Relaxed structures from a DFT study of one Ti atom on free-standing pristine monolayer 1H-WSe2, at 2% biaxial tension

They can include metastable forms and reference structures, such as a clean host or a free molecule. Learned potentials proposed many of the starting structures, and made any amorphous part.

A slab (Se54TiW27, net moment 2 μB), relaxed in r2SCAN+rVV10:
82
Lattice="15.1432 8.743 0 -15.1432 8.743 0 0 0 17" pbc="T T F"
Se -1.684 0.975 6.132
Se -3.372 3.885 6.084
Se 0.005 3.885 6.084
Se 3.369 3.882 6.083
Se 6.734 3.888 6.081
Se -11.787 6.805 6.093
Se -8.419 6.798 6.077
Se -5.054 6.799 6.072
Se -1.684 6.793 6.074
Se 1.687 6.799 6.072
Se 5.052 6.798 6.077
Se 8.42 6.805 6.094
Se -13.455 9.716 6.085
Se -10.098 9.715 6.085
Se -6.736 9.711 6.073
Se -3.369 9.707 6.074
Se 0.001 9.707 6.074
Se 3.368 9.711 6.073
Se 6.731 9.714 6.085
Se 10.087 9.716 6.085
Se -5.051 12.623 6.079
Se -1.684 12.607 6.062
Se 1.683 12.623 6.078
Se 5.041 12.63 6.081
Se 8.407 12.625 6.083
Se -3.355 15.545 6.139
Se -0.013 15.545 6.139
W 3.363 1.942 7.733
W 0.038 1.959 7.738
W -5.054 4.865 7.72
W -1.684 4.858 7.725
W 1.687 4.865 7.72
W 5.051 4.859 7.722
W -13.443 7.802 7.746
W -10.093 7.769 7.725
W -6.735 7.77 7.716
W -3.369 7.765 7.714
W 0.001 7.765 7.714
W 3.367 7.77 7.716
W 6.726 7.769 7.726
W 10.075 7.802 7.747
W -8.41 10.685 7.721
W -5.055 10.678 7.716
W -1.684 10.678 7.718
W 1.688 10.678 7.716
W 5.042 10.685 7.721
W 8.412 10.685 7.733
W 11.738 10.702 7.738
W -3.349 13.542 7.721
W -0.019 13.541 7.72
W -6.729 13.598 7.729
W 3.361 13.598 7.729
W 6.724 13.602 7.722
W 13.459 7.795 7.782
Se 1.7 0.986 9.396
Se -1.683 1.095 9.419
Se -6.737 3.894 9.365
Se -3.379 3.912 9.369
Se 0.012 3.912 9.369
Se 3.369 3.894 9.365
Se -11.765 6.798 9.373
Se -8.411 6.799 9.364
Se -5.053 6.805 9.36
Se -1.684 6.803 9.359
Se 1.685 6.805 9.36
Se 5.043 6.8 9.364
Se 8.397 6.798 9.374
Se -10.087 9.714 9.366
Se -6.732 9.708 9.362
Se -3.37 9.702 9.356
Se 0.003 9.702 9.356
Se 3.365 9.709 9.361
Se 6.719 9.714 9.366
Se 10.075 9.73 9.396
Se -8.414 12.626 9.365
Se -5.053 12.608 9.365
Se -1.684 12.591 9.381
Se 1.685 12.608 9.365
Se 5.046 12.626 9.364
Se -3.402 15.496 9.391
Se 0.034 15.497 9.389
Ti 13.461 7.841 10.938

A slab (Se54TiW27, net moment 2 μB), relaxed in r2SCAN+rVV10:
82
Lattice="15.1432 8.743 0 -15.1432 8.743 0 0 0 17" pbc="T T F"
Se -0.001 3.84 6.341
Se -6.745 3.896 6.257
Se -3.371 3.9 6.273
Se 3.368 3.9 6.274
Se 6.742 3.895 6.257
Se -8.435 6.81 6.269
Se -5.059 6.806 6.251
Se -1.682 6.781 6.268
Se 1.68 6.781 6.268
Se 5.057 6.805 6.251
Se 8.433 6.81 6.269
Se 11.819 6.822 6.348
Se -10.086 9.713 6.273
Se -6.726 9.72 6.252
Se -3.369 9.704 6.252
Se -0.001 9.698 6.257
Se 3.367 9.704 6.252
Se 6.723 9.72 6.252
Se 10.084 9.713 6.273
Se -5.032 12.64 6.271
Se -1.693 12.615 6.27
Se 1.691 12.615 6.269
Se 5.031 12.64 6.271
Se 3.322 15.565 6.348
Se -1.677 0.97 6.393
Se 1.674 0.97 6.392
Se -0.001 15.545 6.4
W -3.437 1.988 7.928
W 3.433 1.986 7.929
W -8.422 4.864 7.905
W -5.066 4.875 7.9
W -1.694 4.863 7.934
W 1.691 4.863 7.934
W 5.064 4.875 7.9
W 8.419 4.864 7.905
W -10.087 7.781 7.936
W -6.735 7.778 7.896
W -3.373 7.766 7.896
W -0.001 7.762 7.904
W 3.37 7.765 7.896
W 6.733 7.778 7.896
W 10.085 7.782 7.936
W -8.396 10.695 7.9
W -5.045 10.684 7.897
W -1.69 10.664 7.9
W 1.688 10.664 7.9
W 5.043 10.684 7.896
W 8.393 10.695 7.9
W -0.001 13.498 7.928
W -3.359 13.58 7.936
W 3.357 13.58 7.936
W 0 1.939 8.036
W -13.468 7.782 8.039
W 13.466 7.781 8.039
Se -6.745 3.896 9.541
Se 6.743 3.896 9.542
Se -5.06 6.813 9.539
Se 5.058 6.813 9.539
Se -6.719 9.718 9.539
Se -3.374 9.7 9.538
Se -0.001 9.696 9.54
Se 3.372 9.699 9.538
Se 6.716 9.717 9.538
Se -3.41 3.936 9.565
Se -0.001 3.934 9.602
Se 3.407 3.935 9.565
Se -8.399 6.8 9.553
Se -1.692 6.816 9.551
Se 1.689 6.816 9.552
Se 8.397 6.8 9.553
Se 11.738 6.776 9.601
Se -10.036 9.73 9.566
Se 10.034 9.73 9.566
Se -5.058 12.614 9.552
Se -1.703 12.562 9.57
Se 1.701 12.562 9.569
Se 5.056 12.614 9.552
Se 3.403 15.519 9.601
Se -1.859 1.078 9.67
Se 1.857 1.078 9.672
Se -0.001 15.329 9.661
Ti -0.002 17.475 10.749

A slab (Se54TiW27), relaxed in r2SCAN+rVV10:
82
Lattice="15.1432 8.743 0 -15.1432 8.743 0 0 0 17" pbc="T T F"
Se -1.68 0.991 5.969
Se 1.719 0.993 5.971
Se -6.716 3.9 5.969
Se -3.356 3.904 5.967
Se 0.019 3.912 5.957
Se 3.396 3.903 5.966
Se 6.755 3.901 5.969
Se -11.746 6.804 5.957
Se -8.392 6.814 5.969
Se -5.032 6.814 5.968
Se -1.666 6.812 5.968
Se 1.705 6.812 5.969
Se 5.07 6.814 5.968
Se 8.431 6.813 5.968
Se 11.785 6.804 5.954
Se -10.066 9.733 5.966
Se -6.707 9.727 5.968
Se -3.346 9.723 5.968
Se 0.019 9.721 5.969
Se 3.385 9.722 5.968
Se 6.747 9.728 5.968
Se 10.104 9.733 5.968
Se -5.028 12.639 5.968
Se -1.663 12.628 5.968
Se 1.703 12.629 5.967
Se 5.066 12.638 5.968
Se 0.018 15.536 5.969
W -3.371 1.97 7.611
W 0.018 1.977 7.586
W 3.414 1.971 7.611
W -8.397 4.869 7.609
W -5.035 4.873 7.61
W -1.666 4.87 7.607
W 1.707 4.867 7.607
W 5.074 4.874 7.61
W 8.435 4.871 7.609
W -13.422 7.771 7.586
W -10.076 7.788 7.607
W -6.711 7.786 7.609
W -3.348 7.782 7.609
W 0.018 7.78 7.609
W 3.387 7.782 7.609
W 6.75 7.786 7.609
W 10.115 7.784 7.607
W 13.458 7.77 7.586
W -8.386 10.7 7.61
W -5.026 10.696 7.609
W -1.665 10.688 7.61
W 1.702 10.689 7.61
W 5.065 10.696 7.609
W 8.423 10.701 7.61
W -3.345 13.611 7.607
W 0.02 13.582 7.611
W 3.384 13.609 7.607
Se -1.664 0.982 9.222
Se 1.704 0.985 9.219
Se 0.019 3.904 9.243
Se -11.753 6.808 9.244
Se -8.393 6.814 9.247
Se -1.665 6.811 9.248
Se 1.704 6.811 9.247
Se 8.432 6.813 9.248
Se 11.791 6.808 9.246
Se 10.098 9.728 9.249
Se -5.027 12.64 9.248
Se -1.67 12.626 9.249
Se 5.065 12.639 9.248
Se 0.017 15.555 9.222
Se -6.718 3.9 9.251
Se -3.355 3.912 9.251
Se 3.395 3.911 9.252
Se 6.757 3.902 9.251
Se -5.032 6.816 9.251
Se 5.07 6.816 9.251
Se -10.06 9.728 9.252
Se -6.706 9.727 9.251
Se -3.347 9.722 9.251
Se 0.019 9.719 9.251
Se 3.386 9.721 9.251
Se 6.745 9.727 9.251
Se 1.71 12.626 9.251
Ti 0.025 0.017 11.046

A slab (Se54TiW27), relaxed in r2SCAN+rVV10:
82
Lattice="15.1432 8.743 0 -15.1432 8.743 0 0 0 17" pbc="T T F"
Se -6.733 3.889 6.077
Se -3.367 3.888 6.081
Se 0.004 3.874 6.095
Se 3.368 3.882 6.088
Se -11.772 6.803 6.087
Se -8.408 6.803 6.075
Se -5.045 6.803 6.075
Se -1.681 6.792 6.084
Se 1.681 6.794 6.08
Se 5.045 6.796 6.075
Se 8.409 6.799 6.081
Se 11.787 6.807 6.14
Se -13.453 9.717 6.087
Se -10.093 9.718 6.086
Se -6.726 9.717 6.08
Se -3.361 9.713 6.088
Se -0.002 9.709 6.086
Se 3.365 9.708 6.075
Se 6.726 9.714 6.077
Se 10.079 9.724 6.064
Se 13.458 9.701 6.141
Se -8.406 12.63 6.084
Se -5.036 12.631 6.095
Se -1.682 12.62 6.088
Se 1.683 12.621 6.087
Se 5.045 12.63 6.077
Se 0.007 15.539 6.133
W 0.039 1.942 7.748
W -8.414 4.86 7.717
W -5.048 4.864 7.719
W -1.683 4.853 7.731
W 1.685 4.859 7.728
W 5.052 4.859 7.723
W 8.415 4.859 7.731
W -13.424 7.794 7.74
W -10.082 7.77 7.723
W -6.726 7.772 7.719
W -3.365 7.766 7.724
W 0.002 7.764 7.725
W 3.365 7.767 7.719
W 6.723 7.767 7.719
W 10.055 7.815 7.722
W -11.776 10.683 7.735
W -8.406 10.687 7.724
W -5.049 10.682 7.728
W -1.68 10.684 7.735
W 1.69 10.675 7.723
W 5.044 10.685 7.717
W 8.409 10.687 7.721
W 11.72 10.698 7.723
W -3.346 13.567 7.748
W -0.002 13.557 7.741
W 3.369 13.597 7.728
W -1.658 16.498 7.782
Se -1.702 1.021 9.39
Se -6.736 3.893 9.359
Se -3.378 3.897 9.368
Se 0.008 3.896 9.376
Se 3.373 3.892 9.369
Se 6.731 3.885 9.367
Se -11.746 6.796 9.372
Se -8.403 6.799 9.363
Se -5.049 6.801 9.365
Se -1.683 6.798 9.367
Se 1.686 6.801 9.367
Se 5.045 6.8 9.364
Se 8.395 6.804 9.367
Se 11.722 6.791 9.39
Se -13.435 9.721 9.398
Se -10.082 9.713 9.368
Se -6.73 9.71 9.367
Se -3.367 9.704 9.369
Se 0.007 9.703 9.368
Se 3.371 9.706 9.363
Se 6.721 9.714 9.359
Se 10.065 9.731 9.384
Se -5.054 12.615 9.376
Se -1.676 12.604 9.398
Se 1.702 12.603 9.372
Se 5.054 12.625 9.362
Se 0.109 15.481 9.423
Ti -1.627 16.48 10.936

A slab (Se54TiW27, net moment 4 μB), relaxed in r2SCAN+rVV10:
82
Lattice="15.1432 8.743 0 -15.1432 8.743 0 0 0 17" pbc="T T F"
Se 1.681 1.155 6.831
Se 0.001 4.054 6.783
Se 3.342 4.101 6.765
Se -8.185 6.647 6.755
Se -11.567 6.71 6.834
Se 11.531 6.659 6.76
Se 1.662 6.911 6.849
Se -3.414 9.689 6.844
Se 6.747 9.698 6.846
Se -0.289 15.409 6.792
Se -3.311 3.83 6.859
Se -4.977 6.745 6.854
Se 8.314 6.748 6.85
Se -1.681 6.84 6.852
Se 5.02 6.854 6.853
Se -10.199 9.63 6.923
Se 10.123 9.644 6.86
Se 13.54 9.621 6.938
Se -6.78 9.652 6.856
Se -0.024 9.768 6.857
Se 3.354 9.771 6.859
Se -5.163 12.544 6.853
Se 8.505 12.535 6.852
Se -8.488 12.58 6.857
Se -1.799 12.574 6.865
Se 5.124 12.589 6.861
Se 1.656 12.69 6.864
W 0.025 2.252 8.5
W 3.305 2.346 8.5
W -8.284 4.79 8.5
W -4.981 4.797 8.5
W 8.317 4.804 8.5
W -1.661 4.901 8.5
W 5.008 4.909 8.5
W 1.668 4.982 8.5
W -9.723 7.47 8.5
W -6.667 7.693 8.5
W 9.996 7.68 8.5
W -3.354 7.77 8.5
W -0.019 7.836 8.5
W 3.346 7.838 8.5
W 6.695 7.778 8.5
W -12.051 8.534 8.5
W -8.458 10.635 8.5
W -5.111 10.616 8.5
W 8.449 10.613 8.5
W 11.813 10.623 8.5
W -1.755 10.659 8.5
W 1.663 10.746 8.5
W 5.082 10.671 8.5
W -3.52 13.538 8.5
W -0.114 13.537 8.5
W 3.427 13.536 8.5
W -2.062 16.25 8.5
Ti 0.335 17.092 8.499
Se -3.311 3.83 10.141
Se -4.977 6.745 10.146
Se 8.314 6.748 10.15
Se -1.681 6.839 10.148
Se 5.02 6.854 10.147
Se -10.199 9.63 10.077
Se 10.123 9.644 10.14
Se 13.54 9.62 10.061
Se -6.78 9.652 10.144
Se -0.024 9.768 10.143
Se 3.354 9.771 10.141
Se -5.163 12.545 10.148
Se 8.506 12.535 10.148
Se -8.488 12.58 10.143
Se -1.799 12.574 10.135
Se 5.124 12.589 10.139
Se 1.657 12.69 10.136
Se 1.681 1.155 10.168
Se 0.001 4.054 10.216
Se 3.342 4.101 10.235
Se -8.185 6.647 10.245
Se -11.567 6.709 10.166
Se 11.531 6.659 10.239
Se 1.662 6.911 10.151
Se -3.414 9.69 10.156
Se 6.747 9.698 10.154
Se -0.288 15.409 10.207

A slab (Se54TiW27, net moment 2 μB), relaxed in r2SCAN+rVV10:
82
Lattice="15.1432 8.743 0 -15.1432 8.743 0 0 0 17" pbc="T T F"
Se -0.001 4.114 6.731
Se -11.582 6.686 6.731
Se 11.58 6.686 6.731
Se -5.027 6.803 6.849
Se 5.025 6.803 6.849
Se -6.739 9.694 6.849
Se -3.38 9.732 6.849
Se 3.377 9.732 6.849
Se 6.737 9.694 6.849
Se -1.713 0.988 6.888
Se 1.71 0.989 6.888
Se -6.699 3.867 6.859
Se -3.354 3.909 6.86
Se 3.352 3.908 6.86
Se 6.697 3.867 6.858
Se -8.346 6.772 6.853
Se 8.344 6.772 6.854
Se -1.694 6.873 6.854
Se 1.692 6.872 6.853
Se -10.083 9.692 6.861
Se 10.081 9.692 6.86
Se -0.001 9.752 6.859
Se -5.107 12.584 6.854
Se -1.71 12.628 6.861
Se 1.707 12.628 6.86
Se 5.104 12.584 6.854
Se -0.001 15.509 6.889
Ti -0.001 0.001 8.5
W -3.41 1.968 8.5
W 3.407 1.968 8.5
W -0.002 2.418 8.5
W -8.371 4.832 8.5
W 8.368 4.832 8.5
W -5.027 4.869 8.5
W -1.664 4.94 8.5
W 1.662 4.94 8.5
W 5.025 4.869 8.5
W -13.049 7.536 8.5
W 13.048 7.534 8.5
W -10.034 7.713 8.5
W 10.033 7.713 8.5
W -6.697 7.761 8.5
W -3.375 7.807 8.5
W -0.001 7.821 8.5
W 3.372 7.807 8.5
W 6.695 7.761 8.5
W -8.414 10.661 8.5
W -5.075 10.661 8.5
W -1.706 10.699 8.5
W 1.704 10.699 8.5
W 5.073 10.661 8.5
W 8.412 10.66 8.5
W -0.002 13.55 8.5
W -3.447 13.576 8.5
W 3.444 13.576 8.5
Se -1.713 0.988 10.112
Se 1.71 0.989 10.112
Se -6.699 3.867 10.142
Se -3.354 3.908 10.14
Se 3.352 3.908 10.139
Se 6.697 3.867 10.142
Se -8.346 6.772 10.147
Se 8.344 6.773 10.146
Se -1.694 6.873 10.146
Se 1.692 6.872 10.146
Se -10.083 9.692 10.139
Se 10.081 9.692 10.139
Se -0.001 9.752 10.141
Se -5.107 12.584 10.146
Se -1.71 12.628 10.14
Se 1.707 12.628 10.14
Se 5.104 12.584 10.146
Se -0.001 15.509 10.112
Se -5.027 6.803 10.151
Se 5.025 6.803 10.151
Se -6.74 9.694 10.151
Se -3.38 9.731 10.152
Se 3.378 9.732 10.151
Se 6.737 9.694 10.151
Se -0.001 4.114 10.269
Se -11.581 6.686 10.269
Se 11.58 6.686 10.269

A slab (Se54TiW27, net moment 2 μB), relaxed in r2SCAN+rVV10:
82
Lattice="15.1432 8.743 0 -15.1432 8.743 0 0 0 17" pbc="T T F"
Se 1.89 1.621 6.529
Se -0.458 15.039 6.531
Se -1.569 0.905 6.898
Ti -14.318 8.267 6.909
Se -6.741 3.891 7.023
Se -3.347 3.886 6.985
Se 0.015 4.006 6.989
Se -5.055 6.79 7.04
Se -10.065 9.731 7.048
Se 6.735 9.724 7.04
Se 10.104 9.698 6.985
Se 1.683 12.594 7.048
Se -3.463 15.469 6.989
Se 6.743 3.901 7.072
Se 3.466 4.043 7.066
Se -8.451 6.814 7.059
Se -1.683 6.823 7.052
Se 5.069 6.847 7.071
Se 8.393 6.788 7.053
Se 1.703 6.852 7.054
Se -6.735 9.704 7.065
Se -3.396 9.671 7.071
Se -0.007 9.695 7.072
Se 3.371 9.723 7.066
Se -1.768 12.463 7.067
Se -5.082 12.585 7.055
Se 5.016 12.654 7.059
Se -11.977 6.914 7.207
W 0.148 2.007 8.527
W -1.665 16.354 8.527
W -3.316 1.914 8.581
W 3.398 2.031 8.631
W -0.06 13.527 8.631
W -5.033 4.833 8.655
W -8.421 4.861 8.684
W -1.682 4.858 8.656
W 1.704 4.914 8.679
W 5.105 4.927 8.733
W -3.382 7.743 8.705
W -10.111 7.809 8.718
W -6.736 7.752 8.692
W 0.008 7.768 8.712
W 3.38 7.794 8.719
W 6.746 7.8 8.705
W 10.095 7.77 8.657
W -1.715 10.601 8.733
W -8.407 10.697 8.707
W -5.061 10.661 8.719
W 1.675 10.674 8.708
W 5.061 10.699 8.693
W 8.441 10.684 8.655
W -6.724 13.594 8.712
W -3.404 13.553 8.68
W 3.324 13.594 8.719
W -13.492 7.79 9.088
Se -1.574 0.909 10.117
Se 1.714 1.147 10.346
Se -3.338 3.815 10.268
Se -6.713 3.875 10.303
Se 0.014 3.873 10.272
Se 3.394 3.936 10.323
Se -5.057 6.749 10.329
Se -8.415 6.798 10.334
Se -1.685 6.767 10.334
Se 8.44 6.818 10.335
Se -6.744 9.687 10.349
Se 3.382 9.739 10.35
Se 6.77 9.748 10.329
Se 10.17 9.725 10.268
Se -10.113 9.757 10.33
Se -1.713 12.578 10.324
Se 1.637 12.622 10.331
Se 5.048 12.631 10.334
Se -0.137 15.427 10.346
Se -3.348 15.537 10.273
Se 1.694 6.813 10.358
Se 5.076 6.855 10.375
Se -3.399 9.661 10.375
Se 0.006 9.69 10.369
Se -8.389 12.634 10.369
Se -5.053 12.612 10.358
Se -11.659 6.731 10.471

A slab (Se54TiW27, net moment 2 μB), relaxed in r2SCAN+rVV10:
82
Lattice="15.1432 8.743 0 -15.1432 8.743 0 0 0 17" pbc="T T F"
Se 3.881 15.049 6.359
Se -8.141 6.669 6.805
Se -10.324 9.616 6.89
Se -6.766 9.698 6.934
Se 5.178 12.433 6.913
Se 1.619 12.597 6.912
Se 3.286 3.949 7.024
Se 6.661 3.859 6.958
Se -4.976 6.774 6.986
Se -1.693 6.831 7.024
Se 1.645 6.809 7.039
Se 5.019 6.794 7.01
Se 8.392 6.78 6.997
Se 11.793 6.84 7.045
Se 6.753 9.649 6.998
Se -3.385 9.725 6.959
Se -0.021 9.714 6.988
Se 3.358 9.681 6.989
Se 8.49 12.546 6.987
Se -5.068 12.644 6.971
Se -1.694 12.671 6.987
Se -1.754 1.018 7.142
Se 1.444 1.285 7.07
Se -3.368 3.883 7.071
Se -0.093 3.968 7.12
Se 10.093 9.693 7.052
Se 0.167 15.694 7.184
W -12.326 8.063 7.623
W -9.809 7.556 8.395
W 3.438 13.475 8.417
W 5.015 4.85 8.642
W -6.692 7.735 8.579
W -3.369 7.812 8.642
W -8.503 10.625 8.555
W 5.072 10.618 8.631
W -5.085 10.681 8.585
W -1.719 10.702 8.61
W 1.679 10.702 8.604
W -6.78 13.566 8.609
W -3.387 13.612 8.637
W 6.799 13.558 8.56
W 3.223 2.062 8.686
W -5.052 4.854 8.667
W 1.642 4.913 8.724
W -1.75 4.952 8.728
W 6.716 7.74 8.652
W 10.05 7.74 8.675
W -0.025 7.809 8.669
W 3.342 7.775 8.659
W 8.397 10.64 8.666
W 11.71 10.7 8.749
W 0.001 13.564 8.653
W 13.384 7.825 8.773
W -0.199 2.101 8.857
Ti -14.06 8.25 9.309
Se -11.813 6.872 9.784
Se -10.154 9.553 10.115
Se -8.346 6.734 10.24
Se -6.799 9.706 10.197
Se -8.454 12.534 10.233
Se -5.093 12.603 10.244
Se 5.049 12.634 10.186
Se 1.752 12.669 10.2
Se 8.365 6.732 10.292
Se -5.052 6.829 10.278
Se 5.031 6.788 10.292
Se 11.69 6.767 10.338
Se -1.723 6.908 10.337
Se 1.66 6.869 10.335
Se 3.345 9.731 10.277
Se 6.711 9.674 10.309
Se 10.017 9.672 10.345
Se -3.413 9.759 10.26
Se -0.016 9.778 10.268
Se -1.716 12.601 10.264
Se 8.392 12.604 10.281
Se -3.43 3.934 10.367
Se 3.373 3.963 10.353
Se -0.101 4.078 10.422
Se 13.309 9.739 10.457
Se -0.221 15.361 10.541
Se 1.578 1.421 10.641

A slab (Se54TiW27, net moment 2 μB), relaxed in r2SCAN+rVV10:
82
Lattice="15.1432 8.743 0 -15.1432 8.743 0 0 0 17" pbc="T T F"
Se 1.679 1.161 6.831
Se -0.001 4.059 6.784
Se 3.34 4.106 6.765
Se -11.57 6.713 6.835
Se -8.187 6.651 6.755
Se 11.529 6.662 6.761
Se 1.66 6.916 6.849
Se -3.417 9.693 6.844
Se 6.745 9.702 6.846
Se -0.29 15.413 6.793
Se -3.313 3.834 6.86
Se 6.653 3.841 6.857
Se -4.98 6.748 6.855
Se -1.683 6.844 6.852
Se 8.312 6.752 6.851
Se 5.017 6.858 6.854
Se -10.202 9.634 6.923
Se 10.121 9.647 6.86
Se 13.538 9.624 6.939
Se -6.783 9.656 6.856
Se -0.027 9.772 6.857
Se 3.352 9.775 6.859
Se -5.166 12.548 6.853
Se 8.503 12.538 6.852
Se -1.802 12.578 6.865
Se 5.122 12.592 6.861
Se 1.654 12.694 6.865
W 0.022 2.257 8.5
W 3.304 2.351 8.5
W -8.286 4.793 8.5
W -4.984 4.801 8.5
W 8.315 4.808 8.5
W -1.663 4.905 8.5
W 5.006 4.914 8.5
W 1.666 4.987 8.5
W -9.725 7.473 8.5
W -6.67 7.696 8.5
W 9.994 7.683 8.501
W -3.357 7.773 8.5
W -0.022 7.841 8.5
W 3.343 7.842 8.5
W 6.693 7.782 8.501
W -12.053 8.539 8.5
W -8.46 10.639 8.5
W -5.114 10.619 8.5
W 8.447 10.617 8.501
W 11.811 10.627 8.501
W -1.757 10.662 8.5
W 1.66 10.75 8.5
W 5.08 10.675 8.5
W -3.523 13.542 8.501
W -0.117 13.54 8.5
W 3.425 13.539 8.5
W -2.064 16.254 8.501
Ti 0.333 17.098 8.5
Se -3.313 3.834 10.141
Se 6.653 3.84 10.143
Se -4.98 6.748 10.146
Se -1.683 6.844 10.149
Se 5.017 6.858 10.147
Se -10.202 9.634 10.077
Se 10.121 9.648 10.141
Se 13.538 9.624 10.062
Se -6.783 9.656 10.144
Se -0.027 9.772 10.144
Se 3.352 9.775 10.142
Se -5.166 12.548 10.148
Se 8.503 12.538 10.148
Se -1.802 12.578 10.136
Se 5.122 12.592 10.14
Se 1.654 12.694 10.136
Se 1.679 1.16 10.168
Se -0.001 4.059 10.217
Se 3.34 4.106 10.235
Se -11.57 6.714 10.165
Se -8.188 6.651 10.245
Se 11.529 6.662 10.24
Se 8.311 6.751 10.15
Se 1.66 6.916 10.151
Se -3.417 9.693 10.156
Se 6.745 9.702 10.155
Se -0.289 15.414 10.208

A slab (Se54TiW27, net moment 2 μB), relaxed in r2SCAN+rVV10:
82
Lattice="15.1432 8.743 0 -15.1432 8.743 0 0 0 17" pbc="T T F"
Se -3.332 4.143 6.735
Se 8.221 6.668 6.735
Se 0.264 15.407 6.725
Se -11.662 6.766 6.85
Se -8.351 6.79 6.846
Se 1.698 6.81 6.845
Se -1.632 6.888 6.849
Se -6.717 9.721 6.845
Se 3.419 9.691 6.846
Se -8.448 12.566 6.849
Se 1.785 12.57 6.849
Se -1.65 1.078 6.875
Se -6.679 3.893 6.86
Se 0.027 3.924 6.865
Se 3.365 3.867 6.858
Se 5.01 6.769 6.856
Se -5.025 6.874 6.856
Se -13.407 9.691 6.855
Se -10.072 9.683 6.853
Se -3.335 9.749 6.858
Se 0.053 9.736 6.853
Se 6.764 9.691 6.86
Se 10.138 9.707 6.883
Se -5.053 12.612 6.865
Se -1.621 12.62 6.855
Se 5.118 12.605 6.86
Se -3.427 15.488 6.875
W 0.102 1.974 8.5
W -3.302 2.449 8.5
W 5.038 4.823 8.5
W 8.343 4.817 8.5
W -8.348 4.859 8.5
W -5.003 4.937 8.5
W 1.701 4.884 8.5
W -1.669 4.964 8.5
W 9.703 7.49 8.5
W -13.323 7.736 8.5
W -10.016 7.744 8.5
W 6.698 7.718 8.5
W -6.709 7.802 8.5
W -3.326 7.823 8.5
W 0.049 7.811 8.5
W 3.364 7.763 8.5
W 11.89 8.695 8.5
W -8.408 10.649 8.5
W -11.75 10.66 8.5
W -5.047 10.682 8.5
W -1.632 10.7 8.5
W 1.761 10.656 8.5
W 5.093 10.654 8.5
W 8.423 10.697 8.5
W -3.327 13.522 8.5
W 0.114 13.524 8.5
W 3.444 13.571 8.5
Ti -1.144 16.219 8.5
Se -1.65 1.077 10.125
Se -6.679 3.893 10.141
Se 0.027 3.924 10.136
Se 3.365 3.867 10.142
Se 5.01 6.769 10.145
Se -5.025 6.874 10.145
Se -13.407 9.691 10.145
Se -10.073 9.683 10.147
Se -3.335 9.749 10.142
Se 0.053 9.736 10.147
Se 6.764 9.691 10.141
Se 10.138 9.707 10.117
Se -5.053 12.612 10.136
Se -1.621 12.62 10.145
Se 5.118 12.605 10.14
Se -3.427 15.488 10.125
Se -11.662 6.766 10.15
Se -8.351 6.79 10.154
Se 1.698 6.81 10.155
Se -1.632 6.888 10.151
Se -6.717 9.721 10.155
Se 3.419 9.691 10.154
Se -8.448 12.566 10.151
Se 1.785 12.571 10.151
Se -3.332 4.143 10.266
Se 8.221 6.668 10.266
Se 0.264 15.407 10.275

A slab (Se54TiW27, net moment 2 μB), relaxed in r2SCAN+rVV10:
82
Lattice="15.1432 8.743 0 -15.1432 8.743 0 0 0 17" pbc="T T F"
Se -12.634 10.175 6.106
Ti -14.31 9.209 7.291
Se 3.367 3.966 7.519
Se -10.011 9.652 7.519
Se 13.427 9.678 7.542
Se -8.402 12.619 7.547
Se -0.035 15.509 7.542
Se -0.007 3.835 7.585
Se -3.368 3.874 7.584
Se -8.395 6.759 7.553
Se -5.042 6.774 7.578
Se -1.683 6.774 7.582
Se 1.669 6.813 7.553
Se 5.048 6.807 7.562
Se 8.408 6.788 7.58
Se -6.711 9.688 7.562
Se -3.366 9.691 7.578
Se -0.007 9.701 7.58
Se 3.359 9.709 7.578
Se 6.723 9.702 7.578
Se 10.083 9.7 7.587
Se -5.048 12.608 7.58
Se -1.688 12.601 7.586
Se 1.685 12.608 7.584
Se 5.038 12.618 7.582
Se 8.411 12.606 7.581
Se -3.382 15.518 7.582
Se 3.332 15.539 7.585
W -11.891 10.605 8.965
W -5.05 4.834 9.225
W -1.685 4.834 9.231
W 1.667 4.865 9.179
W 5.062 4.852 9.187
W -10.083 7.731 9.179
W -6.732 7.747 9.21
W -3.366 7.752 9.222
W -0.002 7.758 9.22
W 3.357 7.759 9.209
W 6.722 7.76 9.219
W 10.089 7.755 9.225
W -8.397 10.678 9.187
W -5.048 10.661 9.219
W -1.69 10.661 9.226
W 1.675 10.672 9.225
W 5.044 10.672 9.222
W 8.402 10.669 9.226
W 11.771 10.674 9.227
W -6.738 13.58 9.215
W -3.369 13.58 9.225
W 0 13.577 9.227
W 3.358 13.587 9.231
W 6.731 13.582 9.22
W -1.706 16.485 9.231
W -0.056 1.926 9.286
W 1.654 16.451 9.286
Se 3.346 3.77 10.722
Se -10.192 9.732 10.722
Se -13.44 9.711 10.802
Se -8.431 12.603 10.846
Se -3.368 3.864 10.873
Se 0.028 3.913 10.88
Se -11.727 6.787 10.88
Se -8.418 6.792 10.852
Se -5.053 6.782 10.862
Se -1.684 6.784 10.866
Se 1.687 6.777 10.851
Se 5.033 6.771 10.85
Se 8.401 6.779 10.862
Se -6.75 9.693 10.85
Se -3.373 9.692 10.869
Se -0.004 9.694 10.869
Se 3.36 9.695 10.862
Se 6.72 9.696 10.869
Se 10.087 9.703 10.868
Se 13.422 9.673 10.894
Se -5.058 12.606 10.862
Se -1.683 12.604 10.868
Se 1.676 12.614 10.872
Se 5.047 12.612 10.866
Se 8.407 12.612 10.869
Se -3.381 15.518 10.872
Se -0.041 15.507 10.894
